{"formula": "hydroxylated α-quartz SiO2(0001) with 9.7 geminal silanols per nm²", "case": "etch step (*O)SiF3 + H2O(g) → *OH + SiF3(OH)(g) (H2O breaking the last Si-O back bond; once the site has reacted with 1 HF), surface area of 1.44 nm² per cell", "xc": "r2SCAN+rVV10", "length of the new O-H bond in the product [Å]": 0.98}